Simulation summary

## ordered YSc1.5Ga0.5N3 (100) in C2/m, no. 12, 20.6 Å thin film
rVV10 results
electron affinity: 3.0 eV

## Cu2AlBSe4 (100) in I-4, no. 82, 13.4 Å thin film
r2SCAN+D3(BJ) results
electron affinity: 4.9 eV

## SrTcO3 (100) in C2/m, no. 12, 12.2 Å thin film
HSE06 results
electron affinity: 2.5 eV

## Ca3Ga2Ge4 in C2/m, (010) surface, 4.1 Å film
HISS results
electron affinity: 3.6 eV

## Ni2SeS3 in P-3m1, sheet, 1 layer
optB88-vdW results
electron affinity: 5.3 eV

## LaCuO3 (010) in Ama2, no. 40, 12.7 Å thin film
HSE06 results
electron affinity: 3.6 eV

## Ag2SiTe3 (010) in Cc, no. 9, 6.6 Å thin film
r2SCAN+D3(BJ)-ATM results
electron affinity: 5.1 eV

## RbSrSb (100) in P4/nmm, no. 129, 8.4 Å thin film
r2SCAN results
electron affinity: 2.4 eV

## ScBi3S6 in P21/m, (010) surface, 7.7 Å film
r2SCAN results
electron affinity: 4.2 eV

## In4AlP2Sb3 in Cm, (010) surface, 6.5 Å film
r2SCAN results
electron affinity: 4.5 eV

## K5AuCl4 (010) in C2/m, no. 12, 8.9 Å thin film
r2SCAN results
electron affinity: 1.2 eV

## lead zirconium oxide (PbZrO3) in P21/c, no. 14, (100) slab, 13.9 Å thin film
PBEsol results
electron affinity: 2.4 eV